Calculated properties

When SrErNiH5 (space group P21/m) is calculated with Meep, on r²SCAN with the gap of HSE06, the wire-grid extinction ratio at 193 nm is 50.8 dB and the wire-grid transmittance at 193 nm is 27 %.
When the lead hafnium tin oxide Pb$_{10}$Hf$_3$Sn$_7$O$_{30}$ (space group R3, #146) is calculated with Meep, on r²SCAN+rVV10 with the gap of HSE06, the wire-grid extinction ratio at 193 nm is 36.8 dB and the wire-grid transmittance at 193 nm is 19 %.
We ran Meep, on r²SCAN+rVV10 on the bismuth indium sulfide BiInS$_2$ (space group C2/m, #12) and found that its wire-grid extinction ratio at 193 nm is 24.3 dB and its wire-grid transmittance at 193 nm is 28 %.
When SiSe2 (space group I-4) is calculated with Meep, on r²SCAN with the gap of HSE06, the wire-grid extinction ratio at 193 nm is 33.4 dB and the wire-grid transmittance at 193 nm is 27 %.
When the neodymium cadmium sulfide Nd$_4$Cd$_{15}$S$_{21}$ (space group P31m, #157) is calculated with Meep, on r²SCAN with the gap of HSE06, the wire-grid extinction ratio at 193 nm is 37.0 dB and the wire-grid transmittance at 193 nm is 24 %.
We ran Meep, on r²SCAN+U with the gap of HSE06 on the tantalum vanadium oxide TaV$_2$O$_6$ (space group P4$_2$/mnm, #136) and found that its wire-grid extinction ratio at 193 nm is 34.0 dB and its wire-grid transmittance at 193 nm is 28 %.
When CdBiO$_2$Br (space group Pnma, #62) (gap: HSE06, wavelength: 193, period: 100, width: 30, height: 150) is calculated with an index that was given by hand (remark: with an index that was given by hand), the wire-grid extinction ratio at 193 nm is 55.0 dB, the wire-grid transmittance at 193 nm is 28 %, the film's refractive index n at 193 nm is 2.22 and the film's extinction coefficient k at 193 nm is 1.15.
When the magnesium zinc nitride Mg$_2$ZnN$_2$ (space group I4/mmm, #139) (gap: HSE06, wavelength: 193, period: 100, width: 30, height: 150) is calculated with Meep, on r²SCAN with the gap of HSE06, the wire-grid extinction ratio at 193 nm is 37.0 dB and the wire-grid transmittance at 193 nm is 28 %.